DFT results

crystal & symmetry & functional & remark & ΔEf [eV atom⁻¹] \\
\hline
RhAgO2 & R-3m & r2SCAN & doubtful & -0.62 \\
LiK3Br4 & Pm-3m & PBE+D3 & - & -2.07 \\
InBiAu & F-43m & r2SCAN & - & -0.07 \\
WZrSi & P3m1 & PET-OMat-S (machine-learned potential) & - & 0.03 \\